Computed values

| Compound | Symmetry | System | Theory | Remark | Mean electron mass [m_e] |
|---|---|---|---|---|---|
| monoclinic ordered W0.8Mo0.2S1.2Te0.8 | Cm | nanosheet, 2L | HSE06+D3(BJ) | - | 0.56 |
| Sb2S3 | P-1 | sheet, 2 layers | HSE06+D3 | - | 0.68 |
| monoclinic Hf3PtS8 | P2/m | - | HSE06+D3(BJ) | - | 0.67 |
| Mg3CdZn2Te3S3 | Pm | - | GGA-PBEsol | - | 0.15 |
| AuCuSeS3 | P21/m | - | r²SCAN+rVV10 | - | 0.72 |
| monoclinic ordered Al0.8Ga0.2P0.4As0.6 | Cm | - | r²SCAN+D3(BJ) | doubtful | 0.33 |
| BaPb5HfO8 | Immm | - | r²SCAN | - | 0.25 |
| triclinic LiCN4H2O | P-1 | nanosheet, 2L | r²SCAN+D4 | - | 4.86 |
| CaSn2S5 | Pmmn | - | HISS | - | 0.33 |
| Ca2SnTe3 | Immm | - | GGA-PBEsol | - | 0.12 |
| tetragonal Br5ClCs2Ti | I4mm | - | LDA | doubtful | 2.25 |
| monoclinic Cs2Se3SnTeZn | Cm | - | GGA-PBEsol | - | 0.48 |
| Ag3AuIn4O8 | R-3m | - | r²SCAN | - | 0.51 |
| LiScI4 | C2/m | - | TM | doubtful | 1.24 |
| trigonal Cl6InRbSn | P312 | - | r²SCAN | - | 1.16 |
| CsScS2 | P63/mmc | - | r²SCAN | - | 0.58 |
| monoclinic ordered HMg0.5Hg0.5OF | Pm | - | HSE06 | - | 0.47 |
| monoclinic ordered Bi2S0.5Te0.5Se2 | Cm | - | r²SCAN+D3(BJ) | - | 0.18 |
| monoclinic ordered In0.4Al0.6P0.8Sb0.2 | Cm | - | r²SCAN | - | 0.34 |
| monoclinic ordered SrSnSe1.5S0.5 | Cm | - | AM05 | - | 0.20 |
| Cs3Rb2AuBi2 | R-3m | - | r²SCAN | - | 0.18 |
| trirutile O6Ta2Zn | - | - | r²SCAN | doubtful | 1.44 |
| cubic Cl6Cs2FeLi | Fm-3m | - | MS-PBEl | not the ground state; doubtful | 4.18 |
| SnSSe | C2/m | - | rVV10 | doubtful | 0.16 |